Calculated properties

| compound | space group | case | theory | nearest-neighbor Au-Se distance (charge state 0) [Å] | gold displacement from the lattice site in the 0 charge state [Å] | nearest-neighbor Au-Se distance (charge state -1) [Å] | gold displacement from the lattice site in the -1 charge state [Å] |
|---|---|---|---|---|---|---|---|
| MgZn7Se8 | F-43m, #216 | gold on the zinc site (Au_Zn), an ordered alloy, on the 4b site with 4 Se neighbours at a mean 2.47 Å | DFT (r2SCAN) | 2.58 | 0.07 | 2.55 | 0.10 |